First-principles data

r2SCAN+SOC run on Ba2GeSb4S10 (space group P42/mbc) finished: valence spin splitting = 0.00 meV, valence spin splitting coefficient α = 0.00 eV Å, conduction spin splitting = 0.00 meV, conduction spin splitting coefficient α = 0.00 eV Å
r²SCAN run on Ca2Pt4Al3Ge (space group P-4m2) finished: permittivity at 633 nm (ε1) = -8.1, permittivity at 633 nm (ε2) = 15
r²SCAN run on Eu2BiNbO6 (space group C2/m) finished: other spins edge below the valence band top = 2.33 eV, other spins edge above the conduction band bottom = 0.04 eV
r²SCAN run on YMg15 (space group P-6m2) finished: electrons per atom (filled shells, Y 4d) = 3.2, band centre from the Fermi level (filled shells, Y 4d) = -1.13 eV
r²SCAN run on Ba3Pt8In (space group R3m) finished: states at Fermi level with spin-orbit coupling = 0.30 per eV per atom
r2SCAN+U run on CaMo2O4 (space group Cm) finished: electrons per atom (filled shells, Mo 4d) = 4.1, band centre from the valence band top (filled shells, Mo 4d) = -3.19 eV, electrons per atom (filled shells, O 2p) = 5.1, band centre from the valence band top (filled shells, O 2p) = -4.08 eV
HSE06 run on BaGdNiFeO5 (space group P4mm) finished: calculated band gap = 2.19 eV
r²SCAN run on SrNiRhSb2 (space group P4/nmm) finished: volume = 21.6 Å³/atom
r²SCAN run on Ba4SrSn5O15 (space group R-3m) finished: energy above hull = 8 meV/atom, cohesive energy = 5.21 eV/atom, density = 7.00 g/cm³, formation energy with spin-orbit coupling = -2.453 eV/atom
r2SCAN+U run on MgMnF5 (space group P21/c) finished: energy above hull = 35 meV/atom, density = 3.40 g/cm³
r2SCAN+SOC run on NiPt2S4 (space group Fd-3m) finished: valence split off energy = 0.008 eV, valence spin splitting = 0.00 meV, valence spin splitting coefficient α = 0.00 eV Å, conduction spin splitting = 0.00 meV, conduction spin splitting coefficient α = 0.00 eV Å
r²SCAN run on NaPbF5 (space group C2/c) finished: hole mass (at 8° from a) = 6.2 m_e, hole mass (along b) = 10 m_e, hole mass (at 8° from the normal to the ab plane) = 44 m_e